Computed values

We ran PBEsol ΔSCF on r²SCAN+rVV10 geometries on a surface Al atom (bonded to 5 O, and to S of the adsorbate; 2.0 Å below the adsorbate-free surface's top heavy atom) beside intact adsorbed MeSH on amorphous Al2O3 with 7.2 OH per nm² (coverage 0.90 per nm²) (remark: its lab check passed, but had no case like this; one small patch, and a learned potential made the glass; the surface is metastable, as it has a lower form; its calibration, in a metal, may not carry over) and found that its Al 2p3/2 binding energy (referenced to the vacuum level of the adsorbate-free surface, calibrated to one measured line) is 79.52 eV. When a surface Al atom (bonded to 6 Ni and 4 Al, and to C of the adsorbate; level with the adsorbate-free surface's top heavy atom) beside intact adsorbed CH2 on clean (110) surface of NiAl (coverage 1.08 per nm²) is calculated with PBEsol ΔSCF on r²SCAN+rVV10 geometries (remark: its lab check passed, but had no case like this; its calibration, in a metal, may not carry over), the Al 2p3/2 core-level binding energy relative to E_F (calibrated against one experimental peak) is 72.77 eV. When a surface Al atom (bonded to 3 N and 2 F; 1.7 Å below the surface's top heavy atom; one of 3 alike) of AlN(0001) slab with three F adatoms per four first-layer Al atoms is calculated with HSE06 ΔSCF on r²SCAN+rVV10 geometries (remark: its lab check passed, but had no case like this; the slab has an unscreened polarization field; its calibration, in a metal, may not carry over), the vacuum-referenced Al 2p3/2 core-level binding energy calibrated against one experimental peak is 81.39 eV. We ran RPBE ΔSCF on r²SCAN+rVV10 geometries on a surface Al atom (bonded to 6 Ru and 2 Al, and to O of the adsorbate; 0.1 Å above the adsorbate-free surface's top heavy atom) beside intact adsorbed CF3COOH on clean (110) surface of RuAl (coverage 1.00 per nm²) (remark: its lab check passed, but had no case like this; its calibration, in a metal, may not carry over) and found that its Al 2p3/2 core-level binding energy relative to E_F (calibrated against one experimental peak) is 72.36 eV. When an Al atom (in AlCl2; bonded to 2 Cl, and to Si of the surface) of reacted AlMeCl2 (split into AlCl2 (on Si) and CH3 (on Si)) on bare Si(100), with buckled dimers (p(2×2)) (coverage 0.85 per nm²) is calculated with HSE06 ΔSCF on r²SCAN+rVV10 geometries (remark: its lab check passed, but had no case like this; its calibration, in a metal, may not carry over; other products may be lower), the Al 2p3/2 binding energy (referenced to the vacuum level of the adsorbate-free surface, calibrated to one measured line) is 79.79 eV. When an Al atom (bonded to 2 O and 2 C; one of 2 alike) of gaseous isopropoxodimethylaluminium dimer ([AlMe2(OiPr)]2) (isolated molecule) is calculated with HSE06 ΔSCF on r²SCAN+rVV10 geometries (remark: its lab check passed, but lacked some of these elements; its calibration, in a metal, may not carry over), the vacuum-referenced Al 2p3/2 core-level binding energy calibrated against one experimental peak is 78.78 eV.